DFT results

Cu2Al3 in P-3m1, interstitial O next to a vacancy of Al, vacancy on the 1a Al site | RPBE (remark: not checked against measurements; a lower pair with a displaced host atom isn't counted; only metastable, as the same atoms are lower as a pair) | ΔE_f relative to the most stable O site (Cu-rich limit set by E_f = 0 for a native defect) 1.07 eV | ΔE_f relative to the most stable O site (Al-rich limit set by E_f = 0 for a native defect) 1.57 eV | formation energy relative to the most stable O site, at the midpoint of the chemical potential range 1.30 eV
Ni2Si in Pnma, #62, (v_Ni + O_i) complex, Ni vacancy at Wyckoff 4c, nearest Si neighbor at 2.32 Å | RPBE (remark: not checked against measurements) | ΔE_f relative to the most stable O site (Ni-rich limit set by E_f = 0 for a native defect) 0.36 eV | ΔE_f relative to the most stable O site (Si-rich limit set by E_f = 0 for a native defect) 0.00 eV | formation energy relative to the most stable O site, at the midpoint of the chemical potential range 0.00 eV